With DFT-r2SCAN, we obtain for IKO6Sb4 in P6/mmm, #191 a field gradient Vzz (K) of 1.40 ×10²¹ V/m², a field gradient's asymmetry (K) of 0.00, a quadrupole coupling size (K) of 2.04 MHz, a highest NQR line (K) of 1.02 MHz, a field gradient Vzz (Sb) of -30.6 ×10²¹ V/m² and a field gradient's asymmetry (Sb) of 0.00.

Calculations on Eu5In2Sb6 in Pbam, #55 with r²SCAN+rVV10 yield a plasma frequency of 0.78 eV, a rms Fermi velocity of 2.04 ×10⁵ m/s, a resistivity times mean free path of 191 ×10⁻¹⁶ Ω m², a lowest plasma frequency of 0.46 eV, a highest plasma frequency of 0.94 eV and a resistivity times mean free path along best axis of 151 ×10⁻¹⁶ Ω m².

Calculations on Ba2B2O5 in P21/c with DFT-r2SCAN yield a distance to the next valence band of 0.00 eV.

With DFT-r2SCAN, we obtain for SrRhAlSi2 in I-4m2 an elastic constant (C11) of 173 GPa, an elastic constant (C12) of 64.7 GPa, an elastic constant (C13) of 64.2 GPa, an elastic constant (C33) of 177 GPa, an elastic constant (C44) of 77.1 GPa and an elastic constant (C66) of 53.1 GPa.

Calculations on B2Nb3Sn2Ti in P3m1, #156 with DFT-r2SCAN yield a wavelength (dip in reflectance) of 670 nm and a reflectance (dip in reflectance) of 44 %.

Calculations on Co6La12Te in Im-3, #204 with DFT-r2SCAN yield a states at Fermi level with spin-orbit coupling of 0.74 per eV per atom.

With DFT-r2SCAN, we obtain for In2Na3O6Pd in C2/m, #12 a volume of 12 Å³/atom.

With DFT-HSE06, we obtain for InNa2S4Ti in P2/m, #10 a theoretical least direct gap of 1.74 eV.

Calculations on Ta4NbRu3 in P4/mmm with DFT-r2SCAN yield a resistivity times mean free path along worst axis of 14.7 ×10⁻¹⁶ Ω m².

With DFT-r2SCAN, we obtain for Li3NdSe6Y2 in C2/m, #12 a volume of 24 Å³/atom.

With DFT-r2SCAN, we obtain for Zr6RuN4 in Cmcm a plasma frequency of 3.50 eV, a rms Fermi velocity of 4.24 ×10⁵ m/s, a resistivity times mean free path of 17.9 ×10⁻¹⁶ Ω m², a lowest plasma frequency of 2.50 eV, a highest plasma frequency of 4.02 eV and a resistivity times mean free path along best axis of 14.5 ×10⁻¹⁶ Ω m².

With DFT-r2SCAN, we obtain for α-BW in I41/amd, #141 a permittivity at 633 nm (ε1) of -1.0 and a permittivity at 633 nm (ε2) of 30.